Compound	Symmetry	Theory	Remark	Result
BaAl2ZrO6	P4/mmm	WC	-	calculated Eg 1.69 eV
ordered Mg₀.₅Zn₀.₅Se	R3m	DFT (PBEsol)	without LO-TO splitting	highest optical phonon frequency at Γ 323 1/cm